non-crystalline Ga-Zn oxide of metal composition Ga:Zn = 5:1, O atom (neighbours Ga at 1.87 Å (which has 4 O), Ga at 1.88 Å (5 O), Ga at 1.89 Å (4 O); 2.45 Å from the defect) at an O vacancy (charge 0; the missing O was bonded to 2 Ga and 1 Zn; nearest metals Ga at 1.3 Å, Zn at 1.8 Å, Ga at 2.4 Å, Ga at 2.9 Å and Zn at 3.5 Å) | LAK ΔSCF on r2SCAN geometries (remark: not checked against measurements; a learned potential made the glass) | O 1s core-level binding energy shift relative to the O average in the defect-free film 0.33 eV
non-crystalline Ga-Zn oxide of metal composition Ga:Zn = 2:1, O atom (neighbours Ga at 1.84 Å (which has 4 O), Ga at 1.88 Å (4 O), Ga at 1.92 Å (5 O); 1.85 Å from the defect) at an O vacancy (charge +2; the missing O was bonded to 2 Ga and 1 Zn; nearest metals Ga at 1.9 Å, Ga at 2.2 Å, Zn at 2.5 Å, Ga at 3.4 Å and Ga at 3.5 Å) | LAK ΔSCF on r2SCAN geometries (remark: not checked against measurements; a learned potential made the glass; without the cell's charged background, about 0.2 eV higher per unit of positive charge) | O 1s core-level binding energy shift relative to the O average in the defect-free film 1.29 eV
W(110), with half a layer of O in threefold hollows (2×1), O atom (in ClMoO2; bonded to Mo, and to W of the surface) of reacted MoO2Cl2 (split into ClMoO2 (on W) and Cl (on W)), coverage 0.88 per nm² | r2SCAN ΔSCF on r2SCAN+rVV10 geometries (remark: not checked against measurements; other products may be lower) | BE(O 1s) + Φ(adsorbate-free surface) − BE(O 1s, O bonded to Mo in MoO2Cl2 gas) -2.93 eV | O 1s BE shift, initial-state part (adsorbate-free surface WF added, reference: O bonded to Mo in gas-phase MoO2Cl2) 0.06 eV | O 1s BE shift due to final-state effects, referenced to O bound to Mo in MoO2Cl2 vapor (WF of the adsorbate-free surface added to the BE) -2.99 eV
amorphous mixed oxide of indium, gallium and zinc in the atomic proportions 5:1:6, O atom (of those within 4 Å) whose 1s level changes most at an O vacancy holding two H (charge 0) | LAK ΔSCF on r2SCAN geometries (remark: not checked against measurements; a learned potential made the glass; some sites include a lasting rearrangement of the glass) | O 1s core-level shift (CLS) averaged over 6 sites and referenced to the mean O binding energy in the defect-free film -0.12 eV | O 1s core-level binding energy shift relative to the O average in the defect-free film (minimum over 6 sites) -0.46 eV | O 1s binding energy minus its mean over O atoms in the defect-free film, highest of 6 sites 0.43 eV | 1σ scatter in ΔEB(O 1s) over 6 sites 0.33 eV
amorphous In-Ga-Zn oxide (In:Ga:Zn = 3:2:1), O atom (of those within 4 Å) whose 1s level changes most at an O vacancy (charge +2) | HSE06 ΔSCF on r2SCAN geometries (remark: not checked against measurements; a learned potential made the glass; without the cell's charged background, about 0.2 eV higher per unit of positive charge; some sites aren't minima in HSE06; some sites include a lasting rearrangement of the glass) | O 1s core-level shift (CLS) averaged over 36 sites and referenced to the mean O binding energy in the defect-free film 0.41 eV | O 1s core-level binding energy shift relative to the O average in the defect-free film (minimum over 36 sites) -0.69 eV | O 1s binding energy minus its mean over O atoms in the defect-free film, highest of 36 sites 1.52 eV | mean O 1s binding-energy shift of the 4 sites coordinated by 2 In and 1 Ga, referenced to the mean for O in the defect-free film 0.20 eV | O 1s BE shift vs. the defect-free film's O mean (average of the 5 sites with 2 In, 1 Ga, and 1 Zn nearest neighbors) 0.64 eV | O 1s core-level shift (CLS) averaged over the 3 sites with 3 In as bonded neighbours and referenced to the mean O binding energy in the defect-free film 0.18 eV
zircon-type HfSiO4, pair made of antisite Si on the Hf sublattice and antisite Si on the Hf sublattice (SiHf–SiHf), charge -2, atom: O with 1 Si at 1.58 Å and 1 Hf at 2.06 Å, 2.2 Å from the defect | r2SCAN ΔSCF (remark: such values missed their lab check) | O 1s binding energy shift with respect to the pristine bulk -1.94 eV | initial-state component of the oxygen 1s XPS chemical shift, referenced to the defect-free host -1.97 eV | core-hole screening component of the oxygen 1s XPS chemical shift vs. the defect-free crystal 0.03 eV
non-crystalline In-Ga oxide of metal composition In:Ga = 1:5, O atom (neighbours Ga at 1.77 Å (which has 4 O), Ga at 1.78 Å (4 O); 2.34 Å from the defect) at interstitial H (charge -1; as H on metal; nearest metals In at 1.7 Å, Ga at 2.3 Å, Ga at 2.7 Å, Ga at 2.9 Å and Ga at 3.0 Å) | HSE06 ΔSCF on r2SCAN geometries (remark: not checked against measurements; a learned potential made the glass; usually not the lowest form at this charge; includes a lasting rearrangement of the glass; without the cell's charged background, about 0.2 eV higher per unit of positive charge) | O 1s core-level binding energy shift relative to the O average in the defect-free film -1.13 eV
amorphous SiO2 capped with amorphous ZrO2, O atom (bonded to 2 Si at 1.71 to 1.76 Å and 1 Zr at 2.17 Å; 1.5 Å from the defect's centre; 0.7 Å into the amorphous SiO2 from the interface) at an O vacancy (charge +2; 0.3 Å into the amorphous ZrO2 from the interface) in a stack | PBEsol ΔSCF on HSE06 geometries (remark: atoms' shifts narrowly missed their lab check; one small model of the interface; includes a wider rearrangement of the stack; atoms move off their sites; includes this model's interface dipole) | O 1s core-level shift with respect to the mean binding energy in the interior of a-ZrO2 without the defect 3.44 eV | O 1s initial-state shift with respect to the average binding energy in the interior of the amorphous ZrO2 without the defect 2.26 eV | final-state contribution to the O 1s core-level shift relative to the mean line inside defect-free amorphous ZrO2 1.18 eV
non-crystalline In-Ga oxide of metal composition In:Ga = 1:1, random atom, undefected | HSE06 ΔSCF on r2SCAN geometries (remark: not checked against measurements; a learned potential made the glass) | O 1s core-level shift (CLS) averaged over the 7 sites with 3 In as bonded neighbours and referenced to the mean O binding energy in the defect-free film -0.57 eV | mean O 1s binding-energy shift of the 6 sites coordinated by 3 In and 1 Ga, referenced to the mean for O in the defect-free film 0.15 eV | O 1s core-level shift (CLS) averaged over the 3 sites with 4 In as bonded neighbours and referenced to the mean O binding energy in the defect-free film -0.02 eV | mean O 1s binding-energy shift of the 17 sites coordinated by 1 In and 2 Ga, referenced to the mean for O in the defect-free film 0.15 eV
Al2O3/Si(001) stack, O atom (bonded to 3 Al at 1.70 to 1.95 Å; 3.8 Å from the defect's centre; 2.8 Å into the amorphous Al2O3 from the interface) at interstitial H (charge -1; 0.9 Å into the Si from the interface) in a stack | PBEsol ΔSCF on HSE06 geometries (remark: atoms' shifts narrowly missed their lab check; one small model of the interface) | O 1s core-level shift (CLS) referenced to the same atom in the defect-free cell 1.02 eV | O 1s initial-state shift referenced to the same atom without the defect 0.80 eV | contribution of final-state screening to the oxygen 1s XPS shift compared with the same atom without the defect 0.22 eV
TaN(001)/a-HfO2/TaN(001) stack with 4.8 extra O atoms per nm², O atom (bonded to 1 Ta at 2.10 Å and 3 Hf at 2.12 to 2.34 Å; 2.6 Å from the defect's centre; 2.0 Å into the amorphous HfO2 from the electrode's outer plane) at an O vacancy (2.0 Å into the amorphous HfO2 from the electrode's outer plane) in a stack | PBEsol ΔSCF on r2SCAN geometries (remark: atoms' shifts narrowly missed their lab check; one small model of the interface; the stack has a lower, rebuilt form; includes a wider rearrangement of the stack; atoms move off their sites; the shift's zero is unsure by a few tenths of an eV) | O 1s binding energy shift with respect to the average in defect-free amorphous HfO2 at 3–5.5 Å from the metal 0.08 eV | initial-state part of the O 1s XPS chemical shift, measured from the mean line position 3–5.5 Å away from the metal in amorphous HfO2 with the defect absent 0.35 eV | O 1s ΔBE, final-state part (ref. mean line 3–5.5 Å from the metal in defect-free a-HfO2) -0.27 eV
OH-terminated m-ZrO2(-111) (4.5 bridging OH nm⁻²), O atom (bonded to N, and to Zr of the surface) of intact adsorbed N2O, coverage 0.75 × 10¹⁴ cm⁻² | HSE06 ΔSCF on r2SCAN+rVV10 geometries (remark: not checked against measurements; less sure, as electrons probably drifted into a level that the hole pulls down) | O 1s XPS chemical shift referenced to the O atom bonded to N in the free N2O molecule -1.17 eV